LiCuHf2Se5 (Cmcm), sheet, 2 layers
functional: HSE06
theoretical energy band gap: 1.1 eV

Mo4S5TeSe2 (Pm)
functional: r2SCAN
remark: doubtful: it includes the strain energy of another functional's geometry
excess enthalpy over a mechanical mixture of Pm Mo4S5Se3 and Pm Mo4S5Te3: 1.501 meV atom⁻¹